Simulation summary

Within HSE06-D3(BJ)//r2SCAN+rVV10, the reaction SiH4(g) → SiH3* + H* (dissociative adsorption; SiH3 goes to the N atom and H to the Ga atom) at two bonded surface atoms (bare Ga and bare N) on clean GaN(11-20) (1.14 nm² cell) (remark: not checked against measurements) is found to have an adsorption energy before reaction (negative if bound) of -0.79 eV and an energy change on going from the separated reactants to the product of -2.00 eV.
The ligand transfer F* + SiHCl(CH3)2 → H* + SiFCl(CH3)2, which hands H to the added Al atom (originally bonded to 5 F) on α-AlF3(01-12) with one extra AlF3 formula unit (1.92 nm² cell) was studied in RPBE//r2SCAN+rVV10 (remark: not checked against measurements), where its adsorption energy before reaction (negative if bound) equals 0.04 eV, its E_rxn, isolated reactants to isolated products equals 0.26 eV, its reaction energy before product desorption, relative to the separated reactants equals 0.00 eV and its ΔE_des of the gaseous product equals 0.26 eV.
Within HSE06-D3(BJ)//r2SCAN+rVV10 with a ωB97M-V cluster correction, the etch step (*Si)2(*SiH)SiH + HCl(g) → (*Si)2SiHCl + *SiH2 (HCl breaking the Si-Si dimer bond; biaxially strained by +2%) on dimerized Si(100)-(2×1) with one terminal Si-H bond per dimer atom (1.23 nm² cell) (remark: not checked against measurements) is found to have a reactant adsorption energy (negative if bound) of -0.14 eV and an E_rxn (product minus isolated reactants) of -1.06 eV.
The reaction N-H* + MgCp2 → N-Mg(C5H5)* + CpH (first ligand exchange) on β-phase Si3N4(0001) with surface group densities of 6.0 nm⁻² (NH2) and 6.0 nm⁻² (NH) (1.50 nm² cell) was studied in rev-vdW-DF2//r2SCAN+rVV10 (remark: not checked against measurements), where its adsorption energy before reaction (negative if bound) equals -0.61 eV, its energy of reaction between isolated reactants and isolated products equals 0.12 eV, its reaction energy ΔE, separated reactants → separated products, at the most favorable site found equals -0.27 eV and its reaction energy ΔE, separated reactants → adsorbed products (before desorption) equals 0.41 eV.
Within HSE06-D3(BJ)//r2SCAN+rVV10, the reaction O-H* + SiH2Me2 → O-SiHMe2* + H2 (first ligand exchange) on OH-terminated amorphous SiO2 (4.1 OH nm⁻²) (1.45 nm² cell) (remark: not checked against measurements; one patch of a glass that a learned potential made) is found to have a reactant adsorption energy (negative if bound) of -0.72 eV, an E(separated products) − E(separated reactants) of -1.23 eV, a ΔE_rxn (separated reactants → separated products, best site found) of -1.33 eV, a ΔE (separated reactants → adsorbed products, before desorption) of -1.30 eV and a volatile by-product desorption energy of 0.06 eV.
The reaction Si3H8(g) + H* → SiH3* + Si2H6(g) (exchange with a surface group; the molecule's Si atom gives one of its own H atoms to the leaving group, and takes the surface's) at a surface Si atom on H-covered Si(001)-2×1, with one C atom just under the site (2.36 nm² cell) was studied in ωB97M-V//r2SCAN+rVV10 (remark: not checked against measurements), where its adsorption energy before reaction (negative if bound) equals -0.60 eV, its energy of reaction between isolated reactants and isolated products equals -0.23 eV, its reaction energy ΔE, separated reactants → adsorbed products (before desorption) equals -0.51 eV and its energy of desorption of the gaseous product equals 0.28 eV.
Within HSE06-D3(BJ)//r2SCAN+rVV10, the reaction Ge-H* + BCl3 → Ge-BCl2* + HCl (ligand exchange on a hydrogen-ended surface) on Ge(100)-(2×1), with one H on each dimer atom (1.28 nm² cell) (remark: not checked against measurements) is found to have an adsorption energy before reaction (negative if bound) of -0.42 eV, an energy of reaction between isolated reactants and isolated products of 0.37 eV, a reaction energy ΔE, separated reactants → adsorbed products (before desorption) of 0.14 eV and an energy of desorption of the gaseous product of 0.22 eV.
The reaction H2O → OH* + H* (dissociative adsorption) on bare amorphous InGaZnO4 (1.16 nm² cell) was studied in rev-vdW-DF2//r2SCAN+rVV10 (remark: not checked against measurements; one patch of a glass that a learned potential made), where its reactant adsorption energy (negative if bound) equals -1.28 eV, its relative energy of the product (non-interacting reactants taken as zero) equals -1.27 eV and its reaction energy (from the separated reactants to the product, at the best site found) equals -1.47 eV.
Within RPBE//r2SCAN+rVV10, the ligand transfer O* + NbCl5 → O-NbCl4* + Cl*, which hands Cl to a top Zn atom (originally bonded to 3 O) on bare (10-10) face of hexagonal wurtzite ZnO (1.34 nm² cell) (remark: not checked against measurements) is found to have an adsorption energy before reaction (negative if bound) of -1.76 eV, an energy change from the separated reactants to the product of -2.26 eV and a best-site reaction energy, ΔE_r, with the separated reactants as the zero of energy of -2.23 eV.
Within ωB97M-V//r2SCAN+rVV10, the etch step CH3F(g) → CH3 (on 1 O) + F (on 1 Al) (CH3F breaking its C-F bond) on bare α-Al2O3(0001) (1.37 nm² cell) (remark: not checked against measurements) is found to have an adsorption energy before reaction (negative if bound) of -1.04 eV and an energy change from the separated reactants to the product of -1.89 eV.
Within rev-vdW-DF2//r2SCAN+rVV10, the etch step (*Ge)(*GeH)(*Si)SiF + HF(g) → (*Ge)(*GeH)SiF2 + *SiH (HF breaking the Si-Si back bond) on H/Si0.5Ge0.5(100)-(2×1) at a coverage of one H on each dimer atom (at the Si that starts bonded to F at 1.61, Si at 2.36, Ge at 2.40 and Ge at 2.46 Å, whose 2.36 Å bond breaks, 1.22 nm² cell) (remark: not checked against measurements; one random arrangement of the alloy) is found to have a reactant adsorption energy (negative if bound) of -0.35 eV and an E_rxn (product minus isolated reactants) of -0.85 eV.
The etch step CHF3(g) → CF2 (near the surface, with no covalent bond to it) + F (on 1 Hf) + H (on 1 O) (CHF3 breaking its C-F bond) on bare monoclinic HfO2(-111) (1.31 nm² cell) was studied in r2SCAN+rVV10 (remark: not checked against measurements), where its adsorption energy before reaction (negative if bound) equals -0.76 eV and its energy change from the separated reactants to the product equals 0.21 eV.
Within RPBE//r2SCAN+rVV10, the reaction Hf(NMe2)4 → Hf(NMe2)3* + NMe2* (dissociative adsorption) on bare rutile TiO2(110) (1.15 nm² cell) (remark: not checked against measurements; charge probably enters the slab's conduction band, so it's sensitive to the k-mesh and method; sensitive to the slab's thickness) is found to have an adsorption energy before reaction (negative if bound) of 1.47 eV.
The reaction MeOH → OMe* + H* (dissociative adsorption) on Mo(110), with half a layer of O in threefold hollows (2×1) (1.12 nm² cell) was studied in r2SCAN+rVV10 (remark: not checked against measurements), where its adsorption energy before reaction (negative if bound) equals -1.02 eV, its energy change on going from the separated reactants to the product equals -0.94 eV and its E(product, best site found) − E(separated reactants) equals -2.13 eV.
Within RPBE//r2SCAN+rVV10, the reaction H2S(g) → SH* + H* (dissociative adsorption; SH goes to the Ga atom and H to the As atom) at a threefold atom at the trench's edge and the dimer atom that it bears (bare Ga and bare As) on adsorbate-free GaAs(001)-β2(2×4) (2.55 nm² cell) (remark: not checked against measurements) is found to have an adsorption energy before reaction (negative if bound) of -0.20 eV and an energy change on going from the separated reactants to the product of -0.44 eV.
The etch step *InF + F2(g) → *InF-F + F (on 1 P) (F2 splitting its F-F bond; once the site has reacted with 1 F2) on bare InP(110) (1.47 nm² cell) was studied in r2SCAN+rVV10 (remark: not checked against measurements), where its adsorption energy before reaction (negative if bound) equals -0.24 eV and its energy change from the separated reactants to the product equals -6.00 eV.
The reaction SiH4(g) → SiH3* + H* (dissociative adsorption; SiH3 goes to the Ge atom and H to the Ga atom) at the two atoms of one dimer (bare Ge and bare Ga) on clean Ge(001)-(2×1) (2.56 nm² cell) was studied in r2SCAN+rVV10 (remark: not checked against measurements), where its adsorption energy before reaction (negative if bound) equals -0.32 eV and its energy change on going from the separated reactants to the product equals -0.98 eV.